Computed values

Formula & Symmetry & System & Method & Electron work function [eV] \\
\hline
Hf1 Ta1 & Pm3̄m & (110) slab & DFT (PBE) & 4.14 \\
La1 Sn1 Te3 & P4/nmm & (111) slab & r2SCAN+rVV10 & 4.28 \\
Pd5 Sr1 & P6/mmm & (213̄0) slab & r2SCAN meta-GGA & 3.83 \\
Ag1 Mg1 Pt8 & C2/m & (001) slab & DFT (PBE) & 5.50 \\
La2 Li1 Os1 & Fm3̄m & (110) slab & r2SCAN+rVV10 & 2.94 \\
RbAu5 & P6/mmm & (10-10) surface & r2SCAN meta-GGA & 3.01 \\
Ge1 Te1 Zr1 & I4/mmm & (001) slab & r2SCAN+rVV10 & 4.92 \\
Y2RuPd & Fm-3m & (211) surface & r2SCAN meta-GGA & 3.15 \\
Au3 Ba1 Sb1 Sc4 & P4/nmm & (001) slab & r2SCAN meta-GGA & 1.99 \\
Ir4 K1 Li1 Si4 & P4/mmm & (001) slab & DFT (PBE) & 1.72 \\
B2 Ca1 Ru2 & Fddd & (110) slab & r2SCAN meta-GGA & 4.33 \\
Al1 Au2 Hf1 & Fm3̄m & (110) slab & r2SCAN+rVV10 & 4.71 \\
B19 AuCd & Pmma & (100) surface & r2SCAN meta-GGA & 4.56 \\